Within DFT (PBE), the neutral Se vacancy in a sheet of Ga₂SeS (48-site supercell) is found to have a conduction band minimum below the vacuum level of 3.9 eV.